Computed values

amorphous InGaZnO4 of low density (5.53 g/cm³), In atom (bonded to 4 O and 1 H; to 5 O without the defect; 1.91 Å from the defect) at an O vacancy holding two H (charge +2; as one H on metal and a hydroxyl; the missing O was bonded to 1 In, 1 Ga and 1 Zn; nearest metals Zn at 1.9 Å, In at 2.1 Å, Ga at 2.7 Å, Zn at 3.4 Å and Zn at 3.4 Å) | HSE06 on r²SCAN geometries (remark: such values missed their lab check, which had only other elements; a learned potential made the glass) | ¹¹⁵In quadrupolar coupling constant C_Q: 276 MHz
amorphous indium gallium zinc oxide with an atomic ratio of In:Ga:Zn = 2:1:1, In atom (bonded to 6 O; 2.63 Å from the defect) at interstitial H (charge -1; as H on metal; nearest metals In at 1.8 Å, Ga at 2.4 Å, In at 2.6 Å, In at 3.2 Å and Zn at 3.4 Å) | r2SCAN (remark: such values missed their lab check, which had only other elements; a learned potential made the glass; usually not the lowest form at this charge; includes a lasting rearrangement of the glass; the sign means little, as η is near 1) | ¹¹⁵In quadrupolar coupling constant C_Q: 229 MHz | electric-field-gradient (EFG) asymmetry η: 0.96